Calculated properties

r2SCAN gives a water molecule taken up intact or as two OH groups by a loosely packed amorphous InGaZnO₄ network of density 5.24 g/cm³ (at a site beside a void where it rests at charge 0 as two hydroxyls, with O bonded to Ga at 1.97 Å, Zn at 2.06 Å, In at 2.42 Å, and O bonded to Ga at 1.96 Å, Ga at 1.98 Å) (remark: a learned potential made the glass; not checked against measurements, and a related check on crystals missed; one site in one model) an E(2 OH) − E(intact molecule) of -0.18 eV.
HSE06 (relaxed in HSE06) gives one extra H2O molecule (intact or dissociated into two OH groups) in amorphous In-Ga-Zn-O (In:Ga:Zn = 1:2:1) (at a site beside a void where it rests at charge 0 as two hydroxyls, with O bonded to Ga at 1.92 Å, Ga at 2.03 Å, and O bonded to Ga at 1.92 Å, Ga at 2.03 Å) (remark: a learned potential made the glass; not checked against measurements, and a related check on crystals missed; one site in one model; includes a lasting rearrangement of the glass) an E(2 OH) − E(intact molecule) of -0.46 eV.